Calculated properties

| crystal | symmetry | method | result |
|---|---|---|---|
| In3Al2GaZn3O12 | No. 8 | PBEsol | mean interatomic distance between gallium and its 5 nearest neighbouring atoms 1.949 Å; mean interatomic distance between aluminum and its 5 nearest neighbouring atoms 1.876 Å |
| ordered ZnIn0.5Ga1.5O4 | No. 8 | PBE | mean interatomic distance between gallium and its 5 nearest neighbouring atoms 1.992 Å |
| LaIn2Ga4 | No. 35 | PBEsol | mean interatomic distance between gallium and its 5 nearest neighbouring atoms 2.772 Å |